First-principles data

compound; system; theory; remark; height of the crossing point above the initial-state minimum in the configuration coordinate diagram, electron capture at q = -1 [eV]
low quartz (silicon dioxide); Si-site Cu, total spin moment of 2 μB in the -1 charge state and 1 μB in the -2 charge state; DFT (r2SCAN); "from an extrapolated curve; such barriers missed their lab check, and real ones can be far lower"; 0.66